Calculated properties

| Crystal | Space group | Theory | net magnetization [μB per atom] |
|---|---|---|---|
| Cs3PdF5 | Cmcm | r2SCAN+rVV10 | 0.00 |